DFT results

wz-CoO(0001) with 5.7 bridging OH nm⁻², as a model of the native oxide on cobalt, reaction [C2H3O2]* + Hf(NMe2)4 → NMe2* + [C2H3O2]Hf(NMe2)3* (Hf(NMe2)4 = tetrakis(dimethylamido)hafnium) at a full inhibitor layer of acetic acid (bound by AcOH + OH* → C2H3O2* + H2O; 5.7 per nm²), less one molecule per cell,, 1.40 nm² cell / r2SCAN+rVV10 (remark: other bonds change too) / net Bader charge of the reacting Co atom at the TS: 1.29 e / net Bader charge of the reacting O atom at the TS: -1.31 e / net Bader charge of the reacting Hf atom at the TS: 2.56 e / net Bader charge of the reacting N atom at the TS: -1.17 e
clean (0001) surface of cobalt, reaction EtOH → C2H5O* + H* (by C-H scission; EtOH = ethanol), 0.84 nm² cell / r2SCAN+rVV10 / net Bader charge of the reacting Co atom at the TS: 0.08 e / net Bader charge of the reacting C atom at the TS: -0.16 e / net Bader charge of the reacting H atom at the TS: -0.11 e
clean CoSi2(111) whose top three atomic planes are Si, Co and Si, in that order, reaction BuSH → C4H8* + HS* + H* (in which further bonds part too; BuSH = butanethiol), 1.10 nm² cell / r2SCAN+rVV10 (remark: a structure isn't fully relaxed) / net Bader charge of the reacting Co atom at the TS: -0.74 e / net Bader charge of the reacting Si atom at the TS: 0.85 e / net Bader charge of the reacting C atom at the TS: -0.04 e / net Bader charge of the reacting S atom at the TS: -0.51 e
bare Ru(0001), reaction CoCp(CO)2 → Co(C5H5)(CO)* + CO* (CoCp(CO)2 = dicarbonyl(cyclopentadienyl)cobalt) at a full inhibitor layer of butanethiol (bound by BuSH → C4H9S* + ½ H2; 5.7 per nm²), less one molecule per cell,, 1.57 nm² cell / r2SCAN+rVV10 (remark: the inhibitors move aside, over an unknown barrier) / net Bader charge of the reacting Co atom at the TS: 0.57 e / net Bader charge of the reacting C atom at the TS: 0.75 e